Calculated properties

trigonal La₃SbSe₂ in P3̄m1 by r2SCAN+rVV10 -> ε_2^inter(3 eV) 6.0, ε_2^inter(5 eV) 6.2
tetragonal GaRh₆V in P4/mmm by DFT-r2SCAN -> ε_2^inter(0.5 eV) 89, ε_2^inter(0.75 eV) 64, ε_2^inter(1 eV) 68, ε_2^inter(1.25 eV) 65, ε_2^inter(1.5 eV) 63, ε_2^inter(2 eV) 54
Ca5Ag4Zn in P4/mmm by DFT-r2SCAN -> ε_2^inter(3 eV) 4.7, ε_2^inter(5 eV) 2.9
hexagonal InNb₄GeC₂ in P6̄m2 by DFT-r2SCAN -> ε_2^inter(0.5 eV) 50, ε_2^inter(0.75 eV) 40, ε_2^inter(1 eV) 48, ε_2^inter(1.25 eV) 30, ε_2^inter(1.5 eV) 19, ε_2^inter(2 eV) 18
hexagonal TiN in P6₃/mmc by DFT-r2SCAN -> ε_2^inter(0.5 eV) 9.1, ε_2^inter(0.75 eV) 12, ε_2^inter(1 eV) 11, ε_2^inter(1.25 eV) 24, ε_2^inter(1.5 eV) 14, ε_2^inter(2 eV) 12
hexagonal Al₅NiLa₃ in P6̄2m by DFT-r2SCAN -> ε_2^inter(0.5 eV) 41, ε_2^inter(0.75 eV) 28, ε_2^inter(1 eV) 33, ε_2^inter(1.25 eV) 36, ε_2^inter(1.5 eV) 28, ε_2^inter(2 eV) 26
monoclinic SnLa₆Se₅ in C2/m by r2SCAN+rVV10 -> ε_2^inter(0.5 eV) 21, ε_2^inter(0.75 eV) 5.7, ε_2^inter(1 eV) 2.8, ε_2^inter(1.25 eV) 1.9, ε_2^inter(1.5 eV) 4.0, ε_2^inter(2 eV) 6.6
cubic ordered Sr₀.₅Ca₀.₅Al₂ in F4̄3m by DFT-r2SCAN -> ε_2^inter(0.5 eV) 76, ε_2^inter(0.75 eV) 38, ε_2^inter(1 eV) 28, ε_2^inter(1.25 eV) 17, ε_2^inter(1.5 eV) 24, ε_2^inter(2 eV) 15
CaSbSe2F in P4/nmm by r2SCAN+rVV10 -> ε_2^inter(0.5 eV) 26, ε_2^inter(0.75 eV) 27, ε_2^inter(1 eV) 37, ε_2^inter(1.25 eV) 49, ε_2^inter(1.5 eV) 17, ε_2^inter(2 eV) 7.3
orthorhombic Ga₂ZnMg₄ in Cmcm by DFT-r2SCAN -> ε_2^inter(3 eV) 9.5, ε_2^inter(5 eV) 1.7
tetragonal Zn₃ReZr₄ in P4/mmm by DFT-r2SCAN -> ε_2^inter(0.5 eV) 44, ε_2^inter(0.75 eV) 30, ε_2^inter(1 eV) 29, ε_2^inter(1.25 eV) 24, ε_2^inter(1.5 eV) 20, ε_2^inter(2 eV) 23
Cu3Se4 in C2/m by DFT-r2SCAN -> ε_2^inter(0.5 eV) 71, ε_2^inter(0.75 eV) 37, ε_2^inter(1 eV) 24, ε_2^inter(1.25 eV) 14, ε_2^inter(1.5 eV) 10, ε_2^inter(2 eV) 8.8
orthorhombic Ir₈Y₃B₆ in Fmmm by DFT-r2SCAN -> ε_2^inter(0.5 eV) 13, ε_2^inter(0.75 eV) 26, ε_2^inter(1 eV) 24, ε_2^inter(1.25 eV) 24, ε_2^inter(1.5 eV) 24, ε_2^inter(2 eV) 24
Y3SbSe2 in P-3m1 by r2SCAN+rVV10 -> ε_2^inter(3 eV) 5.7, ε_2^inter(5 eV) 6.5
LiNi3Si in Cmcm by DFT-r2SCAN -> ε_2^inter(3 eV) 9.3, ε_2^inter(5 eV) 6.3
Ti2PdC in P63/mmc by DFT-r2SCAN -> ε_2^inter(0.5 eV) 70, ε_2^inter(0.75 eV) 48, ε_2^inter(1 eV) 31, ε_2^inter(1.25 eV) 19, ε_2^inter(1.5 eV) 21, ε_2^inter(2 eV) 14
Hf3Zr3In2 in Pmmm by DFT-r2SCAN -> ε_2^inter(0.5 eV) 59, ε_2^inter(0.75 eV) 60, ε_2^inter(1 eV) 55, ε_2^inter(1.25 eV) 39, ε_2^inter(1.5 eV) 30, ε_2^inter(2 eV) 21
trigonal Pd₃YAs₂ in P3̄m1 by DFT-r2SCAN -> ε_2^inter(0.5 eV) 57, ε_2^inter(0.75 eV) 47, ε_2^inter(1 eV) 27, ε_2^inter(1.25 eV) 12, ε_2^inter(1.5 eV) 9.0, ε_2^inter(2 eV) 7.5
Y2Rh2Ga in C2/c by DFT-r2SCAN -> ε_2^inter(3 eV) 15, ε_2^inter(5 eV) 6.8
tetragonal AlBa₂ in I4/mmm by r2SCAN+rVV10 -> ε_2^inter(3 eV) 5.7, ε_2^inter(5 eV) 3.0
Hf3Sn in Pm-3m by DFT-r2SCAN -> ε_2^inter(0.5 eV) 65, ε_2^inter(0.75 eV) 49, ε_2^inter(1 eV) 43, ε_2^inter(1.25 eV) 41, ε_2^inter(1.5 eV) 30, ε_2^inter(2 eV) 14
orthorhombic AuRhTa in Imm2 by DFT-r2SCAN -> ε_2^inter(0.5 eV) 18, ε_2^inter(0.75 eV) 23, ε_2^inter(1 eV) 27, ε_2^inter(1.25 eV) 15, ε_2^inter(1.5 eV) 15, ε_2^inter(2 eV) 14
orthorhombic Ga₃NiBa₄ in Pmm2 by DFT-r2SCAN -> ε_2^inter(3 eV) 9.1, ε_2^inter(5 eV) 3.9
orthorhombic Ga₂Ag₉Sr₃ in Immm by DFT-r2SCAN -> ε_2^inter(0.5 eV) 91, ε_2^inter(0.75 eV) 67, ε_2^inter(1 eV) 45, ε_2^inter(1.25 eV) 26, ε_2^inter(1.5 eV) 20, ε_2^inter(2 eV) 12
tetragonal In₁₅Mg₄Sr in P4/mmm by DFT-r2SCAN -> ε_2^inter(3 eV) 5.2, ε_2^inter(5 eV) 1.4
hexagonal Co₆TiSi₆ in P6/mmm by DFT-r2SCAN -> ε_2^inter(3 eV) 17, ε_2^inter(5 eV) 11
tetragonal ordered NiGa₀.₅Al₀.₅ in P4/mmm by DFT-r2SCAN -> ε_2^inter(3 eV) 10, ε_2^inter(5 eV) 7.4
hexagonal Al₂Cu₄ZrCa in P6̄m2 by DFT-r2SCAN -> ε_2^inter(0.5 eV) 37, ε_2^inter(0.75 eV) 35, ε_2^inter(1 eV) 21, ε_2^inter(1.25 eV) 17, ε_2^inter(1.5 eV) 17, ε_2^inter(2 eV) 18
orthorhombic InAgS₂ in Pmn2₁ by r2SCAN+rVV10 -> ε_2^inter(0.5 eV) 2.4, ε_2^inter(0.75 eV) 1.4, ε_2^inter(1 eV) 2.0, ε_2^inter(1.25 eV) 2.6, ε_2^inter(1.5 eV) 3.1, ε_2^inter(2 eV) 3.4
trigonal RhNi₂Te₆ in P3̄1m by r2SCAN+rVV10 -> ε_2^inter(0.5 eV) 49, ε_2^inter(0.75 eV) 38, ε_2^inter(1 eV) 31, ε_2^inter(1.25 eV) 32, ε_2^inter(1.5 eV) 30, ε_2^inter(2 eV) 23
hexagonal Ru₃CaB₂ in P6/mmm by DFT-r2SCAN -> ε_2^inter(3 eV) 9.7, ε_2^inter(5 eV) 7.7
hexagonal Tl₂Sr in P6₃/mmc by DFT-r2SCAN -> ε_2^inter(0.5 eV) 26, ε_2^inter(0.75 eV) 24, ε_2^inter(1 eV) 25, ε_2^inter(1.25 eV) 31, ε_2^inter(1.5 eV) 45, ε_2^inter(2 eV) 32